DFT results

MACE-MPA-0 (machine-learned potential) gives BeHgZn2Te4 in Pm an arithmetic mean of the Voigt and Reuss shear moduli of 20.48 GPa, a Young's modulus (Voigt–Reuss–Hill average) of 53.65 GPa, a ν (Hill average) of 0.310, an aggregate compressional wave velocity VP of 3.528 km s⁻¹, a polycrystalline shear wave velocity of 1.853 km s⁻¹ and a Debye temperature (elastic) of 199.4 K. MACE-MPA-0+D3(BJ) (machine-learned potential) predicts that In2SeS in No. 187 has a compression modulus of 33 GPa. AM05 predicts that NbCo in No. 221 (+1% uniaxial strain along [111], other dimensions held) has a theoretical band gap of 0.0 eV. PBE+D4 gives Cd2PCl in No. 156 a minimum optical phonon frequency ω_min at the Γ point (imaginary modes negative) of 30.04 cm-1. MACE-MPA-0 (machine-learned potential) gives GeSi3O8 in No. 149 a formation energy from the elements of -2.7 eV/atom. PET-OMat-S (machine-learned potential) predicts that PrMn3C2 in P6/mmm (remark: without LO-TO splitting) has a highest Γ-point phonon frequency of 517 cm-1. SevenNet-0 (machine-learned potential) predicts that Mn2NiZnAl4 in No. 47 has a minimum optical phonon frequency ω_min at the Γ point (imaginary modes negative) of 59.19 cm-1. PBE+D3(BJ) gives Ag3SI in R3 a reciprocal of the direction-averaged inverse hole effective mass of 1.012 m_0.